Calculated properties

Q: What does PBE give for a tellurium atom occupying an iodine lattice site (Te<sub>I</sub>) (8-fold site) in tetragonal Li<sub>4</sub>PbSe<sub>2</sub>I<sub>2</sub> in P4/mmm (1 in 8)?
A: The max. atomic spin moment m<sub>s</sub> is 0.067 Bohr magnetons.

Task: estimate the PBEsol result for orthorhombic sodium strontium cadmium antimonide (Na<sub>2</sub>SrCdSb<sub>2</sub>) in Pmc2<sub>1</sub>.
Answer: cell parameter a 4.747 angstrom, b-axis length 9.080 angstrom, lattice parameter c 8.002 angstrom, ρ<sub>calc</sub> 4.714 g/cc, average distance from each atom to its closest neighbor 3.069 angstrom and avg. distance from Sr to its 16 NNs 3.714 angstrom

Task: estimate the PBE result for cubic CoFe intermetallic in Pm-3m (remark: doubtful).
Answer: average electron speed at the Fermi level 3.476 10⁵ m/s

Task: estimate the B3LYP result for an oxygen atom occupying a sulfur lattice site (O<sub>S</sub>) in rhombohedral lithium scandium sulfide (LiScS<sub>2</sub>) in R-3m (1 in 26).
Answer: theoretical widest gap in the density of states around E<sub>F</sub> 3.053 eV and theoretical gap between the highest occupied and lowest unoccupied levels 3.053 eV

Task: estimate the PBE result for the (010) surface of Na2SeO4 in Fddd (12.9 Å film).
Answer: electron affinity χ 3.91 eV

Task: estimate the PBEsol result for monoclinic HfZrGeTiO<sub>8</sub> in P2 (remark: doubtful).
Answer: CBM effective mass 1.25 m₀

Task: estimate the r2SCAN result for the (001) surface of alpha-Bi2Pd in C2/m (22.4 Å film).
Answer: density of electronic states g(E) within roughly 0.2 eV on either side of the Fermi level 0.420 states/eV per atom

Task: estimate the r2SCAN result for TaNbP2 in Pc.
Answer: bulk modulus B<sub>0</sub> 205 GPa